Simulation summary

Within r2SCAN-D4//ωB97X-D3(BJ), dissociative electron ionisation of an isolated CaH molecule (products: Ca, H⁺, 2 e⁻) (remark: not checked against measurements) is found to have a thermodynamic energy threshold E_thr at 0 K of 15.66 eV.

Within B2GP-PLYP-D3(BJ)//ωB97X-D3(BJ), the gas-phase dissociative electron attachment e⁻ + Hf(OMe)4(PH3) → Hf(OMe)3(PH3)⁻ (as loosely held pieces) + OCH3 (remark: not checked against measurements) is found to have a thermodynamic energy threshold E_thr at 0 K of 4.83 eV.

the reaction As(SH)3(g) + e⁻ → As(SH)2(g) + SH⁺(g) + 2e⁻ was studied in r2SCAN-D4//ωB97X-D3(BJ) (remark: not checked against measurements), where its thermodynamic energy threshold E_thr at 0 K equals 12.74 eV.

Within ωB97M-V//ωB97X-D3(BJ), the gas-phase dissociative ionization e⁻ + Ga(acac)2 → Ga(acac)⁺ + acac + 2 e⁻ (acac: acetylacetonato) (remark: not checked against measurements) is found to have a thermodynamic energy threshold E_thr at 0 K of 9.78 eV.

the gas-phase dissociative electron attachment e⁻ + MoO(acac) → Mo(acac) + O⁻ (acac: acetylacetonato) was studied in PBE0-D3(BJ)//ωB97X-D3(BJ) (remark: not checked against measurements; a ground state's spin is unsure), where its thermodynamic energy threshold E_thr at 0 K equals 5.65 eV.

Within ωB97M-V//ωB97X-D3(BJ), the dissociation of an isolated MoF4 molecule into MoF3 and F⁻ upon capture of a free electron (remark: not checked against measurements) is found to have a thermodynamic energy threshold E_thr at 0 K of 1.15 eV.

Within ωB97M-V//ωB97X-D3(BJ), the electron-induced fragmentation of a free Pt(O2CH)2 molecule into Pt(O2CH) + O2CH⁺ + 2e⁻ with the ion in a rearranged structure (remark: not checked against measurements) is found to have a thermodynamic energy threshold E_thr at 0 K of 12.09 eV.

Within B2GP-PLYP-D3(BJ)//ωB97X-D3(BJ), the gas-phase dissociative ionization e⁻ + BMe2(SiCl3) → BMe(SiCl3)⁺ + CH3 + 2 e⁻ (remark: not checked against measurements) is found to have a thermodynamic energy threshold E_thr at 0 K of 11.22 eV.

the gas-phase EI fragmentation pathway BClI + e⁻ → BCl + I⁺ + 2e⁻ was studied in ωB97M-V//ωB97X-D3(BJ) (remark: not checked against measurements), where its thermodynamic energy threshold E_thr at 0 K equals 12.01 eV.

Within PBE0-D3(BJ)//ωB97X-D3(BJ), the gas-phase dissociative electron attachment e⁻ + Rh(acac)(C2H4) → Rh(C2H4) + acac⁻ (acac: acetylacetonato) (remark: not checked against measurements) is found to have a thermodynamic energy threshold E_thr at 0 K of 0.68 eV.

Within r2SCAN-D4//ωB97X-D3(BJ), the I⁻ + F channel of DEA to gaseous IF (remark: not checked against measurements) is found to have a thermodynamic energy threshold E_thr at 0 K of -0.31 eV.

Within B2GP-PLYP-D3(BJ)//ωB97X-D3(BJ), the gas-phase EI fragmentation pathway WFCl + e⁻ → WF + Cl⁺ + 2e⁻ (remark: not checked against measurements; includes a large, rough spin-orbit shift; a ground state's spin is unsure) is found to have a thermodynamic energy threshold E_thr at 0 K of 17.89 eV.

the gas-phase dissociative ionization e⁻ + GeH2(OMe) → GeH2 + OCH3⁺ (rearranged) + 2 e⁻ was studied in r2SCAN-D4//ωB97X-D3(BJ) (remark: not checked against measurements), where its thermodynamic energy threshold E_thr at 0 K equals 10.11 eV.

Within r2SCAN-D4//ωB97X-D3(BJ), the gas-phase dissociative electron attachment e⁻ + AuMe(NH3) → AuMe⁻ + NH3 (remark: not checked against measurements) is found to have a thermodynamic energy threshold E_thr at 0 K of 0.60 eV.

the gas-phase dissociative electron attachment e⁻ + SiMeCl → SiMe + Cl⁻ was studied in PBE0-D3(BJ)//ωB97X-D3(BJ) (remark: not checked against measurements), where its thermodynamic energy threshold E_thr at 0 K equals 0.97 eV.

the dissociation of an isolated ZrCl3(NH2) molecule into ZrCl2(NH2) and Cl⁻ upon capture of a free electron was studied in CCSD(T)//ωB97X-D3(BJ) (remark: not checked against measurements), where its thermodynamic energy threshold E_thr at 0 K equals 1.43 eV.

the gas-phase dissociative electron attachment e⁻ + Fe(CO)3(SMe2) → Fe(CO)3⁻ + Me2S was studied in B2GP-PLYP-D3(BJ)//ωB97X-D3(BJ) (remark: not checked against measurements; a ground state's spin is unsure; spin-contaminated), where its thermodynamic energy threshold E_thr at 0 K equals -0.46 eV.

the gas-phase DI channel e⁻ + GaClI → 2e⁻ + GaI⁺ + Cl was studied in ωB97M-V//ωB97X-D3(BJ) (remark: not checked against measurements), where its thermodynamic energy threshold E_thr at 0 K equals 11.24 eV.

the gas-phase ion-pair formation e⁻ + Hf(NMe2)3(OH) → Hf(NMe2)2(OH)⁺ + NMe2⁻ + e⁻ was studied in r2SCAN-D4//ωB97X-D3(BJ) (remark: not checked against measurements), where its thermodynamic energy threshold E_thr at 0 K equals 9.02 eV.

Within B2GP-PLYP-D3(BJ)//ωB97X-D3(BJ), the gas-phase dissociative electron attachment e⁻ + Sn(NHMe)(NEtMe) → Sn(NHMe) + NEtMe⁻ (remark: not checked against measurements) is found to have a thermodynamic energy threshold E_thr at 0 K of 2.11 eV.

Within ωB97M-V//ωB97X-D3(BJ), the dissociation of an isolated GeF2(OH)2 molecule into GeF(OH)2 and F⁻ upon capture of a free electron (remark: not checked against measurements) is found to have a thermodynamic energy threshold E_thr at 0 K of 2.02 eV.

Within r2SCAN-D4//ωB97X-D3(BJ), the gas-phase dissociative electron attachment e⁻ + ZnCl2(OH2) → ZnCl(OH2)⁻ (as loosely held pieces) + Cl (remark: not checked against measurements) is found to have a thermodynamic energy threshold E_thr at 0 K of 2.43 eV.

Within CCSD(T)//ωB97X-D3(BJ), the gas-phase ion-pair dissociation e⁻ + TeCl4 → TeCl3⁺ + Cl⁻ + e⁻ (remark: not checked against measurements) is found to have a thermodynamic energy threshold E_thr at 0 K of 6.69 eV.

Within ωB97M-V//ωB97X-D3(BJ), the gas-phase dissociative ionization e⁻ + ZrCpH2 → ZrH2 + Cp⁺ + 2 e⁻ (remark: not checked against measurements) is found to have a thermodynamic energy threshold E_thr at 0 K of 13.03 eV.

the gas-phase dissociative electron attachment e⁻ + MgClI → MgI + Cl⁻ was studied in ωB97M-V//ωB97X-D3(BJ) (remark: not checked against measurements), where its thermodynamic energy threshold E_thr at 0 K equals 1.18 eV.

Within ωB97M-V//ωB97X-D3(BJ), the process e⁻ + V(NH2)4 → V(NH2)3 + NH2⁻ (dissociative attachment, gas phase) (remark: not checked against measurements) is found to have a thermodynamic energy threshold E_thr at 0 K of 2.49 eV.

dissociative electron capture by gaseous MoCl2I to give MoCl2⁻ and atomic iodine was studied in PBE0-D3(BJ)//ωB97X-D3(BJ) (remark: not checked against measurements), where its thermodynamic energy threshold E_thr at 0 K equals 0.29 eV.

the polar dissociation of an isolated Bi(SiH3)3 molecule to Bi(SiH3)2⁺ and SiH3⁻ by electron impact was studied in PBE0-D3(BJ)//ωB97X-D3(BJ) (remark: not checked against measurements), where its thermodynamic energy threshold E_thr at 0 K equals 8.48 eV.

the gas-phase dissociative electron attachment e⁻ + Co(allyl) → Co⁻ + allyl was studied in r2SCAN-D4//ωB97X-D3(BJ) (remark: not checked against measurements), where its thermodynamic energy threshold E_thr at 0 K equals 0.91 eV.

the gas-phase DI channel e⁻ + OsO2 → 2e⁻ + OsO⁺ + O was studied in B2GP-PLYP-D3(BJ)//ωB97X-D3(BJ) (remark: not checked against measurements; a ground state's spin is unsure), where its thermodynamic energy threshold E_thr at 0 K equals 15.57 eV.

Within ωB97M-V//ωB97X-D3(BJ), the gas-phase dissociative ionization e⁻ + GeH2(GeH3) → GeH(GeH3) + H⁺ + 2 e⁻ (remark: not checked against measurements) is found to have a thermodynamic energy threshold E_thr at 0 K of 15.88 eV.

the gas-phase ion-pair formation e⁻ + PH2(NEt2) → PH2⁻ + NEt2⁺ (rearranged) + e⁻ was studied in PBE0-D3(BJ)//ωB97X-D3(BJ) (remark: not checked against measurements), where its thermodynamic energy threshold E_thr at 0 K equals 6.64 eV.